With PBEsol, we obtain for Ca$_2$Ir$_3$Si in R$\bar{3}$m (remark: without LO-TO splitting) a highest optical phonon frequency at Γ of 310 cm⁻¹.

Calculations on V$_2$Tl in I4/mmm with MACE-MPA-0 (machine-learned potential) yield a formation energy from the elements of 0.3 eV atom⁻¹.

Calculations on HfSnS$_4$ in P3m1 (+0.75% equibiaxial strain in (0001)) with evGW0@r²SCAN yield a computed VBM–CBM gap of 2.3 eV.

Calculations on SrPtSi$_3$ in I4mm with AM05 yield a formation energy from the elements of -0.7 eV atom⁻¹.

Calculations on NbMoIr$_2$Al$_4$ in P$\bar{4}$m2 with HSE06 yield a mean atomic volume of 15 Å³ per atom.

With PBEsol, we obtain for ordered In$_{0.75}$Ga$_{0.25}$P$_{0.25}$As$_{0.75}$ in P3m1 a minimum optical phonon frequency ω$_{min}$ at the Γ point (imaginary modes negative) of 36.39 cm⁻¹.

With r2SCAN, we obtain for CdGeIn4O8 in R3m a minimum optical phonon frequency ω$_{min}$ at the Γ point (imaginary modes negative) of 77.25 cm⁻¹, a mean high-frequency relative permittivity of 5.123 and a directionally averaged long-wavelength refractive index of 2.263.

With PET-OMAD-S (machine-learned potential), we obtain for IrCuAl$_2$ in P4/mmm a bulk elastic modulus of 169 GPa.

With PBEsol, we obtain for Hf3Ir2Cu in P4/mmm a minimum optical phonon frequency ω$_{min}$ at the Γ point (imaginary modes negative) of 68.02 cm⁻¹.

With HSE06, we obtain for ordered Hf$_{0.75}$Ti$_{0.25}$O$_2$ in C2/m a computed minimum direct energy gap of 4.191 eV.

Calculations on ordered Sr$_{0.5}$Ca$_{0.5}$Ru$_2$P$_2$ in Cmmm with LDA yield a formation energy from the elements of -1.0 eV atom⁻¹.

With PBEsol, we obtain for HfPb2SiO8 in I-4m2 a density ρ of 8.041 g/cm³, a mean nearest-neighbour (NN) spacing of 1.890 Å, an a of 6.895 Å, a c lattice constant of 6.507 Å and a first-shell ⟨d⟩ at the Pb site of 2.201 Å.

With PET-MAD-S 1.6 (machine-learned potential), we obtain for Pb2CGe in P63mc (remark: without LO-TO splitting) a highest optical phonon frequency at Γ of 449 cm⁻¹.

With SevenNet-0 (machine-learned potential), we obtain for Ti$_2$NbPd in Fm$\bar{3}$m a minimum optical phonon frequency ω$_{min}$ at the Γ point (imaginary modes negative) of 100.2 cm⁻¹.

Calculations on Pb3CdS2Se2 in R-3m with HSE06 yield a formation energy from the elements of -0.6 eV atom⁻¹.

With HSE06, we obtain for PdAuCu$_2$ in R3m a minimum optical phonon frequency ω$_{min}$ at the Γ point (imaginary modes negative) of 56.10 cm⁻¹.